First-principles data

As2S2Se (Pnnm); DFT (r2SCAN) (remark: doubtful: the gap is so narrow that the bands may be crossed or inverted); calculated energy band gap: 0.05 eV [experiment: As2S2Se (amorphous): optical gap = 1.79 eV (298 K, photon energy where absorption coefficient is about 8 cm-1, optical transmission)]
Cs2SrMnI2Br4 (I4/mmm, #139); vdW-DF-cx; calculated energy band gap: 2.00 eV
PbNb2O6 (C2/m), +3% biaxial strain in the (001) plane, other dimensions held; DFT (r2SCAN); calculated energy band gap: 3.03 eV
Cd5ZnTeS3Se2 (Cm, #8); DFT (PBEsol); transverse elastic wave velocity in the polycrystal: 1.763 km/s; θD from elastic constants: 199.0 K
kotulskite (PdTe) (P63/mmc); hybrid DFT (HSE06) (remark: without LO-TO splitting); highest Γ-point phonon frequency: 180 cm⁻¹
BaAuIn3 (I4mm, #107), +2% biaxial strain in the (110) plane; MS2; DOS near EF (about ±0.2 eV): 0.403 states/eV per atom
BeHgCdTe3 (Imm2, #44), on the lattice of BeHgZnTe3; MACE-MPA-0 (machine-learned potential); lowest q = 0 optical phonon frequency ν_opt (minus sign if imaginary): 18.87 cm⁻¹
WMo2Se2Te4 (P3m1), -1% biaxial strain in the (0001) plane; HISS; calculated direct gap Eg,dir: 0.987 eV
Ga2AlP3 (I-4m2, #119), +3% biaxial strain in the (001) plane, other dimensions held; rSCAN; calculated direct gap Eg,dir: 1.876 eV
Ti5Cr (Cmmm, #65); DFT (LDA); DOS near EF (about ±0.2 eV): 1.327 states/eV per atom
Ag5Sn (P2/m); DFT (PBEsol); DOS near EF (about ±0.4 eV): 0.291 states/eV per atom
CaTe3 (Aea2, #41); MACE-MPA-0 (machine-learned potential); volume per atom: 34.5 A^3/atom